First-principles data

compound  space group  functional  result
GdFrPo$_{2}$  R$\bar{3}$m, no. 166  r2SCAN+rVV10  average Bader volume per Fr atom 45.5 Å3; average Bader volume per Gd atom 20.2 Å3; average Bader volume per Po atom 53.1 Å3
Rh$_{5}$CrMg$_{4}$  P4/mmm, no. 123  DFT-r2SCAN  average Bader volume per Mg atom 5.1 Å3; average Bader volume per Cr atom 10.2 Å3; average Bader volume per Rh atom 22.9 Å3
NpCa$_{2}$Cs$_{3}$S$_{6}$  C2/m, no. 12  r2SCAN+rVV10  average Bader volume per Cs atom 35.5 Å3; average Bader volume per Ca atom 13.7 Å3; average Bader volume per Np atom 18.3 Å3; average Bader volume per S atom 32.9 Å3
TiBi$_{3}$O$_{7}$  C222$_{1}$, no. 20  DFT-r2SCAN  average Bader volume per Bi atom 17.0 Å3; average Bader volume per Ti atom 7.2 Å3; average Bader volume per O atom 13.7 Å3